HCOOH* on β-Ga2O3(010) fluorinated with 2.9 on-top and 8.7 bridging F per nm², 0.73 intact molecules per nm² | r2SCAN+rVV10 (remark: the surface is metastable, as it has a lower form) | shortest bond from adsorbate O to surface Ga: 2.00 Å | shortest hydrogen bond donated by the adsorbate's O-H group, H···F distance: 1.62 Å | largest change in d(C–O) from the free to the adsorbed molecule: -0.057 Å | largest change in d(O–H) from the free to the adsorbed molecule: 0.029 Å | largest change in d(C–H) from the free to the adsorbed molecule: -0.005 Å